| Compound | System | Theory | Remark | Result |
|---|---|---|---|---|
| adsorbate-free Ru(0001) | surface Ru atom (bonded to 9 Ru, and to I of the adsorbate; level with the adsorbate-free surface's top heavy atom; one of 11 alike) beside reacted SiI4 (split into Si (on Ru) and 4 × I (on Ru)), coverage 0.99 per nm² | r²SCAN on r²SCAN+rVV10 geometries | other products may be lower | Bader charge of Ru (ground state) 0.02 e; Bader charge of Ru (with the core hole, counting its charge) -0.26 e; range of the initial-state Ru 3d5/2 shifts over the like atoms (highest less lowest) 0.11 eV |
| clean RuAl(110) | surface Ru atom (bonded to 6 Al and 4 Ru, and to N of the adsorbate; 0.1 Å above the adsorbate-free surface's top heavy atom) beside reacted Sn(NMe2)4 (split into C6H18N3Sn (on Al and Ru) and C2H6N (on Al and Ru)), coverage 1.00 per nm² | r²SCAN on r²SCAN+rVV10 geometries | other products may be lower | Bader charge of Ru (ground state) -1.30 e; Bader charge of Ru (with the core hole, counting its charge) -1.21 e |